According to r2SCAN+rVV10, C14H14CdN4S2 [P21/c] has a mean Bader charge (Cd) of 1.26 e, a mean Bader charge (C) of 0.21 e, a mean Bader charge (N) of -1.38 e, a mean Bader charge (H) of 0.06 e and a mean Bader charge (S) of 0.17 e. According to r2SCAN, Y2ScAl2 [P4/mbm] has a mean Bader charge (Y) of 1.43 e, a mean Bader charge (Sc) of 0.96 e and a mean Bader charge (Al) of -1.91 e. At the r2SCAN+rVV10 level, Tl3Ce2BiSe6 [C2/m] shows a mean Bader charge (Tl) of 0.56 e, a mean Bader charge (Ce) of 1.79 e, a mean Bader charge (Bi) of 1.16 e and a mean Bader charge (Se) of -1.07 e. At the r2SCAN level, CoAl12 [Im-3] shows a mean Bader charge (Co) of -2.72 e and a mean Bader charge (Al) of 0.23 e. At the r2SCAN level, BaNd2PtO5 [P4/mbm] shows a mean Bader charge (Ba) of 1.55 e, a mean Bader charge (Nd) of 2.15 e, a mean Bader charge (Pt) of 0.69 e and a mean Bader charge (O) of -1.31 e. At the r2SCAN+U level, Rb2KUCl6 [C2/m] shows a mean Bader charge (Rb) of 0.89 e, a mean Bader charge (K) of 0.86 e, a mean Bader charge (U) of 2.13 e and a mean Bader charge (Cl) of -0.80 e. At the r2SCAN+U level, Ca2NbWO6 [P21/c] shows a mean Bader charge (Ca) of 1.60 e, a mean Bader charge (Nb) of 2.80 e, a mean Bader charge (W) of 2.10 e and a mean Bader charge (O) of -1.35 e. At the r2SCAN level, La2Zn3Sn [Fmmm] shows a mean Bader charge (La) of 1.41 e, a mean Bader charge (Zn) of -0.55 e and a mean Bader charge (Sn) of -1.17 e. At the r2SCAN level, γ-silver sulfide iodide shows a mean Bader charge (Ag) of 0.38 e, a mean Bader charge (S) of -0.75 e and a mean Bader charge (I) of -0.40 e. At the r2SCAN+rVV10 level, hafnium trisulfide [Cmcm] shows a mean Bader charge (Hf) of 2.18 e and a mean Bader charge (S) of -0.73 e. At the r2SCAN+rVV10 level, TiSnS3 [P21/m] shows a mean Bader charge (Ti) of 1.82 e, a mean Bader charge (Sn) of 1.17 e and a mean Bader charge (S) of -1.00 e. According to r2SCAN, Pd8AsS2 [C2/m] has a mean Bader charge (Pd) of 0.07 e, a mean Bader charge (As) of 0.20 e and a mean Bader charge (S) of -0.36 e.